| Compound | Symmetry | System | Functional | Remark | Result |
|---|---|---|---|---|---|
| magnesite (MgCO3) | R-3c | -4.5% [1-100] uniaxial strain, lateral dimensions fixed | ωB97X | - | computed direct gap E_g,dir 12.97 eV |
| LaY3O | P4/mmm | - | r2SCAN | - | average volume per atom 25.6 Å³ per atom |
| Ti2Mo2S5Se3 | P3m1 | +1.12% shear strain between [11-20] and [1-100] | HSE06+D3(BJ) | - | density of states N(E) averaged over approximately E_F ± 0.4 eV 0.116 states/eV per atom; total energy per atom referenced to zero strain 0.502 meV/atom; shearing stress 0.784 GPa |
| Ga3NSb2 | I-4m2 | on the lattice of In3NSb2 | PET-OMAD-S (machine-learned potential) | without LO-TO splitting | top zone-centre optical mode 319 1/cm |